First-principles data

crystal & symmetry & system & theory & remark & result \\
\hline
WVS₃Se & P3m1 & at 8 GPa & HISS & - & computed bandgap 0.00 eV \\
alpha-CF₄ & C2/c & at 0.5 GPa & LMBJ & - & computed minimum direct band gap 16.58 eV \\
Hg₃Be₂SSe₄ & R3m & - & DFT-r2SCAN & doubtful: the gap is so narrow that the bands may be inverted & orientationally averaged effective hole mass (harmonic average) 0.107 m₀ \\
MgTlO6Br & P312 & - & DFT-r2SCAN & - & electronic density of states near the Fermi level (within about 0.2 eV) 0.427 states/eV per atom; G_VRH 48.16 GPa; E_Hill 128.4 GPa; elastic stiffness c11 235.5 GPa; elastic stiffness c12 106.0 GPa; elastic stiffness c13 75.20 GPa \\
Zn₂Mg₂SSe₃ & R3m & - & optB88-vdW & - & average electron effective mass 0.16 m₀ \\
Pd₂Mg₂TeSeO₁₂ & C2 & - & MACE-MPA-0 (machine-learned potential) & - & minimum optical phonon frequency ω_min at the Γ point (imaginary modes negative) 104.1 cm^-1 \\
zirconium gallium silicide (Zr₄GaSi) & I422 & at 1.5 GPa & r²SCAN+SOC & - & V/N 19.6 Å³ per atom \\
intermetallic Nb₄W₂Mo₃ & P3̄m1 & -0.5% biaxial strain in the (0001) plane & DFT-PBEsol & doubtful & electronic density of states near the Fermi level (within about 0.2 eV) 0.551 states/eV per atom \\
intermetallic MnCo₂Mg₃ & P4/mmm & on the lattice of MnCo2Tl3 & HISS & - & magnetic moment per atom 1.42 μB per atom \\
BaEuCu2Se2F2 & P4mm & +1% biaxial strain in the (001) plane & DFT-PBEsol & - & perpendicular strain ε⊥ along the (001) normal -1.239 % \\
intermetallic BaAu₃Cu₂ & P6/mmm & on the lattice of BaPt3Cu2 & DFT-PBEsol & - & computed bandgap 0.00 eV \\
yttrium copper oxide (YCu₂O₄) & I4₁/a & +3% biaxial strain in the (001) plane & DFT-r2SCAN & - & perpendicular strain ε⊥ along the (001) normal -1.735 % \\
ThSeF₂ & Pmmn & on the lattice of ThSF2 & DFT-HSE06 & - & computed minimum direct band gap 3.584 eV; orientationally averaged effective hole mass (harmonic average) 0.495 m₀ \\
C8H12N4 & P-1 & at 2 GPa & r²SCAN+D3(BJ) & doubtful & ΔV/V0 -12.45 % \\
W₄MoNbCN₅ & Pm & - & HSEsol & - & electronic density of states near the Fermi level (within about 0.4 eV) 0.334 states/eV per atom \\
L12 Ir₃Ti & - & at 6 GPa & DFT-PBEsol & - & electronic density of states near the Fermi level (within about 0.2 eV) 0.662 states/eV per atom; average Fermi velocity 5.005 10⁵ m/s \\
NbS & Fm-3m & - & HSEsol & - & computed bandgap 0.00 eV \\
intermetallic TaNb₂Mo₃ & I4/mmm & I4/mmm order with 56% unlike pairs & DFT-r2SCAN & - & electronic density of states near the Fermi level (within about 0.4 eV) 0.697 states/eV per atom; E − E(P4/mmm ordering) 0.481 meV/atom \\
Ta3Mn8Cd & P3m1 & - & DFT-PBEsol & - & density ρ 11.94 g/cm³; average nearest-neighbor distance ⟨dNN⟩ 2.465 Å; lattice parameter a 4.737 Å; lattice parameter c 7.834 Å; average Cd-site bond length (16 nearest neighbors) 2.819 Å \\
intermetallic Y₃Pd₂Al₇ & R3̄m & -1% uniaxial strain along [0001] & MACE-MPA-0 (machine-learned potential) & - & elastic strain energy 0.798 meV/atom; uniaxial stress (+ tensile, − compressive) -1.363 GPa \\
intermetallic Ti₅Co₆Ni & Immm & at 4.5 GPa & DFT-r2SCAN & - & distance from Ni to its farthest first-shell neighbor 2.634 Å; ΔV/V0 -2.106 % \\
LiBa2CuSb2 & P-6m2 & - & DFT-r2SCAN & - & V/N 30.5 Å³ per atom \\
PbGeS₃ & P3̄1m & - & vdW-DF & doubtful & electronic density of states near the Fermi level (within about 0.2 eV) 0.536 states/eV per atom \\
lutetium chromium carbide (LuCr₄C₄) & I4/m & - & DFT-r2SCAN & - & V/N 10.6 Å³ per atom \\
intermetallic BaZn₂Bi₂ & I4/mmm & +1.5% uniaxial strain along [110] & MACE-MPA-0 (machine-learned potential) & - & V/N 29.2 Å³ per atom \\
Na₂CsSbSe₄ & I4̄2m & - & rSCAN & doubtful: it includes the strain energy of another functional's geometry & heat of formation -0.94 eV/atom \\
intermetallic RuZn & P4/mmm & on the lattice of FeZn & DFT-PBEsol & - & average nearest-neighbor distance ⟨dNN⟩ 2.531 Å; average Ru-site bond length (12 nearest neighbors) 2.578 Å \\
TiSnPtSe6 & P312 & at 8 GPa & r²SCAN+rVV10 & - & lattice parameter a 6.266 Å; lattice parameter c 5.472 Å; density ρ 7.457 g/cm³; average nearest-neighbor distance ⟨dNN⟩ 2.530 Å; shortest Ti–neighbor distance in the first coordination shell 2.539 Å; distance from Ti to its farthest first-shell neighbor 2.539 Å \\
intermetallic LaSn & Pm3̄m & - & WC & - & heat of formation -0.66 eV/atom \\
PtSnS₃Te & P3m1 & -1.6% uniaxial strain along [11-20] & rev-vdW-DF2 & - & electronic density of states near the Fermi level (within about 0.2 eV) 0.411 states/eV per atom; elastic strain energy 1.440 meV/atom; uniaxial stress (+ tensile, − compressive) -1.225 GPa \\
AgTeO₃ & P2₁/m & - & DFT-r2SCAN & - & V/N 13.8 Å³ per atom \\
Ti3Ru & P4/mmm & - & RPA@PBEsol & doubtful: it includes the strain energy of another functional's geometry & heat of formation -0.33 eV/atom \\